Computed values

We ran r2SCAN on ordered Mg1.5Zn0.5Au in P4/mmm and found that its average net Bader charge per Mg atom is 1.60 e, its average net Bader charge per Au atom is -1.77 e and its average net Bader charge per Zn atom is -1.24 e.